With PET-OMat-S (machine-learned potential), we obtain for PuPd2Si2 (I4/mmm) (+1.6% biaxial strain in the (110) plane) a strain energy Es of 5.610 meV per atom and a mean in-plane stress σ∥ (positive = tensile) of 3.275 GPa.